Q: What does LDA on r²SCAN+rVV10 geometries give for a shorted capacitor of polar (Pca21) ZrO2 (111) between Ru(0001) electrodes (6 cation planes thick, hcp Ru strained to fit the film, abrupt single-domain model, polarization counted from cubic fluorite, with 1/2 O removed and 1/2 F added for each outermost cation at its top interface, polarized toward the top interface) (remark: not checked against measurements)?
A: The shift of the top interface's electron barrier from the stoichiometric interface's is -0.12 eV.

Task: estimate the r²SCAN+rVV10 result for a wurtzite Al$_{0.67}$Sc$_{0.33}$N(0001) capacitor with short-circuited Mo(110) electrodes (8 cation planes thick, ordered alloy with zigzag chains of the rarer cation, bcc Mo strained to fit the film, abrupt single-domain model, with 1 N removed and 1 O added for each outermost cation at its top interface, polarized toward the top interface) (remark: not checked against measurements).
Answer: shift of the top interface's electron barrier from the stoichiometric interface's -0.54 eV

Q: What does PBEsol on r²SCAN+rVV10 geometries give for the W/o-Hf$_{0.5}$Zr$_{0.5}$O$_2$/W stack in short circuit ((001)-oriented Pca2_1 film, (110)-oriented metal) (8 cation planes thick, ordered alloy, bcc W strained to fit the film, abrupt single-domain model, polarization counted from cubic fluorite, with Zr in place of all the outermost cations at its top interface, polarized toward the top interface) (remark: not checked against measurements)?
A: The shift of the top interface's electron barrier from the stoichiometric interface's is 0.08 eV.

Task: estimate the TASK on r²SCAN+rVV10 geometries result for tetragonal (P4mm) BaTiO$_3$(001) sandwiched between short-circuited Pt(001) electrodes (17 cation planes thick, ending in TiO2, fcc Pt strained to fit the film, abrupt single-domain model, with Nb in place of all the outermost cations at its top interface, polarized toward the top interface, reached by spontaneous reversal from the opposite polarity) (remark: not checked against measurements; carriers spilled into the film in r2SCAN+rVV10, so barriers and fields reflect a pinned band edge, not the interface in the reference capacitor).
Answer: shift of the top interface's electron barrier from the stoichiometric interface's (with the stoichiometric capacitor polarized the opposite way) 0.44 eV

Q: What does RPBE on r²SCAN+rVV10 geometries give for a shorted capacitor of tetragonal (P4mm) PbTiO3 (001) between Pt(001) electrodes (17 cation planes thick, ending in TiO2, fcc Pt strained to fit the film, abrupt single-domain model, with Al in place of all the outermost cations at its top interface, polarized toward the top interface, reached by spontaneous reversal from the opposite polarity) (remark: not checked against measurements; carriers spilled into the film in r2SCAN+rVV10, so barriers and fields reflect a pinned band edge, not the interface)?
A: The shift of the top interface's electron barrier from the stoichiometric interface's (with the stoichiometric capacitor polarized the opposite way) is -0.81 eV.